| Formula | Symmetry | System | Method | Remark | Result |
|---|---|---|---|---|---|
| MoMnAs | - | (110) thin film, about 8 Å thick (on the ordered crystal's own axes), with Cr for the outermost Mn | r2SCAN | doubtful | DOS near EF (about ±0.2 eV) 0.528 states/eV per atom; DOS spin polarization near EF 4.56 %; largest on-site spin moment 2.784 Bohr magnetons |
| Sc3O(10-10) | R-3c | 8.1 Å film | HSE06 | - | DOS near EF (about ±0.2 eV) 0.715 states/eV per atom |
| MgCuAs | P3m1 | - | PBEsol | - | DOS near EF (about ±0.2 eV) 0.141 states/eV per atom |
| CuClI(010) | P-1 | 11.7 Å film | PBEsol | - | DOS near EF (about ±0.2 eV) 1.172 states/eV per atom |
| AuCu2Zn(110) | Pmm2 | 6.5 Å film | vdW-DF-C09 | doubtful | DOS near EF (about ±0.2 eV) 0.368 states/eV per atom |
| Sc3RhCo2Ge3(010) | Amm2 | 11.0 Å film | PBEsol | - | DOS near EF (about ±0.2 eV) 0.827 states/eV per atom |
| Co3Pt(100) | I4/mmm | 9.0 Å film | r2SCAN | - | DOS near EF (about ±0.2 eV) 0.811 states/eV per atom; DOS spin polarization near EF -62.34 %; largest on-site spin moment 2.132 Bohr magnetons |
| Sc2ZrCo3 | P4/mmm | - | r2SCAN+rVV10 | - | DOS near EF (about ±0.2 eV) 0.376 states/eV per atom; DOS spin polarization near EF 44.51 %; largest on-site spin moment 1.221 Bohr magnetons |
| Sr2Cu3Al6 | - | (10-10) film, about 13 Å thick (on the ordered crystal's own axes) | LDA | - | DOS near EF (about ±0.2 eV) 0.383 states/eV per atom |
| Ti2In(11-20) | P6_3/mmc | 7.0 Å film | PBEsol | - | DOS near EF (about ±0.2 eV) 1.669 states/eV per atom |
| PtPd5Ag4(110) | P4/mmm | 7.9 Å film | HSE06 | - | DOS near EF (about ±0.2 eV) 0.422 states/eV per atom |
| Sc4ZrRh5 | P4/mmm | (101) surface, 12.4 Å film | PBEsol | - | DOS near EF (about ±0.2 eV) 0.694 states/eV per atom |
| WMo2Ge6(100) | Fmmm | 9.3 Å film | v2-sregTM | - | DOS near EF (about ±0.2 eV) 0.659 states/eV per atom |
| BaSc2S3(11-20) | P-3m1 | 7.6 Å film | PBEsol | - | DOS near EF (about ±0.2 eV) 0.526 states/eV per atom |
| HfCrN | P4/nmm | (100) surface, 7.7 Å film | PBEsol | doubtful | DOS near EF (about ±0.2 eV) 0.471 states/eV per atom; DOS spin polarization near EF -6.79 %; largest on-site spin moment 1.657 Bohr magnetons |
| Ir2Sn3 | C2/c | - | HSE12 | - | DOS near EF (about ±0.2 eV) 0.225 states/eV per atom |